Simulation summary

tetragonal TiPbO3, Cu_Pb; r2SCAN; nearest-neighbor Cu-O distance (charge state +1): 1.83 angstrom; off-centre displacement of the Cu atom at charge +1: 1.41 angstrom; nearest-neighbor Cu-O distance (charge state 0): 1.92 angstrom; off-centre displacement of the Cu atom at charge 0: 1.33 angstrom; nearest-neighbor Cu-O distance (charge state -1): 2.04 angstrom; off-centre displacement of the Cu atom at charge -1: 1.50 angstrom
cubic Sc2O3, Cu_Sc, lattice site of multiplicity 8 and Wyckoff letter a, bonded to 6 O, bond lengths averaging 2.12 Å; HSE06; nearest-neighbor Cu-O distance (charge state +2): 1.88 angstrom; off-centre displacement of the Cu atom at charge +2: 0.00 angstrom; nearest-neighbor Cu-O distance (charge state +1): 1.93 angstrom; off-centre displacement of the Cu atom at charge +1: 0.00 angstrom; nearest-neighbor Cu-O distance (charge state 0): 2.05 angstrom; off-centre displacement of the Cu atom at charge 0: 0.00 angstrom
ordered Hf0.5Zr0.5O2 (P-1), Cu_Hf, alloy with an ordered atomic arrangement; HSE06; nearest-neighbor Cu-O distance (charge state +3): 1.80 angstrom; off-centre displacement of the Cu atom at charge +3: 0.65 angstrom; nearest-neighbor Cu-O distance (charge state +1): 1.79 angstrom; off-centre displacement of the Cu atom at charge +1: 0.77 angstrom; nearest-neighbor Cu-O distance (charge state -1): 1.92 angstrom; off-centre displacement of the Cu atom at charge -1: 0.27 angstrom
ferroelectric LiTaO3 (R3c), Cu on Li's site; HSE06; nearest-neighbor Cu-O distance (charge state +4): 1.86 angstrom; off-centre displacement of the Cu atom at charge +4: 0.36 angstrom; nearest-neighbor Cu-O distance (charge state +2): 2.00 angstrom; off-centre displacement of the Cu atom at charge +2: 0.26 angstrom; nearest-neighbor Cu-O distance (charge state +1): 1.97 angstrom; off-centre displacement of the Cu atom at charge +1: 0.12 angstrom
rhombohedral TiBaO3 (R3m), Cu_Ti; r2SCAN; nearest-neighbor Cu-O distance (charge state -1): 2.03 angstrom; off-centre displacement of the Cu atom at charge -1: 0.11 angstrom; nearest-neighbor Cu-O distance (charge state -2): 2.04 angstrom; off-centre displacement of the Cu atom at charge -2: 0.10 angstrom; nearest-neighbor Cu-O distance (charge state -3): 2.09 angstrom; off-centre displacement of the Cu atom at charge -3: 0.04 angstrom
ferroelectric orthorhombic ZrO2, Cu_Zr; HSE06; nearest-neighbor Cu-O distance (charge state +4): 1.78 angstrom; off-centre displacement of the Cu atom at charge +4: 1.09 angstrom; nearest-neighbor Cu-O distance (charge state +3): 1.79 angstrom; off-centre displacement of the Cu atom at charge +3: 1.01 angstrom; nearest-neighbor Cu-O distance (charge state +1): 1.90 angstrom; off-centre displacement of the Cu atom at charge +1: 0.47 angstrom
ZrSiO4 (I41/amd), interstitial Cu; DD-RSH-CAM (remark: this charge state isn't settled); nearest-neighbor Cu-O distance (charge state +3): 1.88 angstrom; nearest-neighbor Cu-O distance (charge state +2): 1.85 angstrom; nearest-neighbor Cu-O distance (charge state +1): 1.95 angstrom; nearest-neighbor Cu-O distance (charge state 0): 1.95 angstrom; nearest-neighbor Cu-O distance (charge state -2): 2.06 angstrom; nearest-neighbor Cu-O distance (charge state -3): 2.09 angstrom
HfO2 (Pca21), interstitial Cu; HSE06 (remark: this charge state isn't settled); nearest-neighbor Cu-O distance (charge state -3): 2.00 angstrom
Al2MgO4 spinel, Cu_Mg; DD-RSH-CAM; nearest-neighbor Cu-O distance (charge state +3): 1.78 angstrom; off-centre displacement of the Cu atom at charge +3: 1.01 angstrom; nearest-neighbor Cu-O distance (charge state +1): 1.86 angstrom; off-centre displacement of the Cu atom at charge +1: 0.03 angstrom; nearest-neighbor Cu-O distance (charge state 0): 1.93 angstrom; off-centre displacement of the Cu atom at charge 0: 0.03 angstrom
B-Nb2O5 (C2/c), Cu_i; DD-RSH-CAM (remark: this charge state isn't settled); nearest-neighbor Cu-O distance (charge state +5): 1.93 angstrom; nearest-neighbor Cu-O distance (charge state +4): 1.92 angstrom; nearest-neighbor Cu-O distance (charge state +3): 1.90 angstrom; nearest-neighbor Cu-O distance (charge state +2): 1.93 angstrom; nearest-neighbor Cu-O distance (charge state +1): 1.96 angstrom; nearest-neighbor Cu-O distance (charge state 0): 1.96 angstrom
Si2ON2 (Cmc2_1), Cu_i; r2SCAN (remark: this charge state isn't settled); nearest-neighbor Cu-O distance (charge state -2): 2.16 angstrom; nearest-neighbor Cu-Si distance (charge state -3): 2.32 angstrom